Simulation summary

Within DFT-LDA, C₄H₈N₂O₄ (C2/m) (shear strain of +3.6% between the [100] and [010] directions) (remark: doubtful) is found to have a reciprocal of the direction-averaged inverse hole effective mass of 5.567 m_0.
Within rigid-ion Morse (force field), Sc₂SiO₅ (Pnma) is found to have a volume of 12.7 Å3/atom.